With r²SCAN, we obtain for N at the Σ11 (113)[1-10] STGB in fcc Rh (interstitial dopant, areal concentration 8.35×10¹⁸ m⁻²) a closest N-Rh approach of 1.86 Å, a net atomic charge of the N solute from Bader analysis of -0.86 e and an increase in normal expansion over the pure, solute-free grain boundary of 0.51 Å.